First-principles data

Compound & Space group & Case & Theory & Remark & Result \\
\hline
HfNi₂Si₃ & I4/mmm, No. 139 & - & r2SCAN meta-GGA & - & average volume per atom 13.7 Å^3/atom \\
ordered Sr₀.₇₅Ca₀.₂₅TiO₃ & Pm, No. 6 & - & DD-r²SCANH with spin-orbit coupling & - & calculated energy gap 4.09 eV \\
Ca3FeRhO6 & R-3c & (21-31) surface & r2SCAN meta-GGA & perhaps lowered by a distortion & surface energy σ 1.27 J m-2 \\
ErAsSe & Pnma, No. 62 & - & vdW-DF3-opt2 & - & density 8.29 g/cm³; energy above the convex hull of competing phases -79 meV per atom; DOS(EF) 0.03 per eV per atom \\
Cu2GaAlTe4 & I-42m & - & r²SCAN+rVV10 & - & incompressibility 59 GPa \\
Ba₂Zn(PO₄)₂ & P2₁/c, No. 14 & - & r2SCAN meta-GGA & - & average volume per atom 14.7 Å^3/atom \\
Ra₂ZrS₄ & Pnma, No. 62 & (010) surface & r2SCAN meta-GGA & perhaps lowered by a distortion & surface energy σ 0.33 J m-2 \\
C49 zirconium disilicide & - & dilute Sn impurity & r2SCAN meta-GGA & - & solution energy of Sn 0.65 eV; tin solution energy E_sol at saturation 0.65 eV; lattice volume change per dissolved tin atom 9.0 Å³ \\
ScTe₅ & Cmcm, No. 63 & - & r2SCAN meta-GGA & - & energy above the convex hull of competing phases 53 meV per atom \\
BaZnOSe & P6₃mc, No. 186 & - & r2SCAN meta-GGA & - & hole polaron level depth (ε_pol − E_VBM) 0.49 eV; self-trapping energy EST of a hole 0.09 eV \\
Cu₄Mo₅O₁₇ & P-1, No. 2 & - & r²SCAN+U & - & shear modulus 29 GPa; Young's modulus 78 GPa \\
CuTa₂S₄ & Pmc2₁, No. 26 & - & r2SCAN meta-GGA & - & enthalpy of formation -1.09 eV atom⁻¹ \\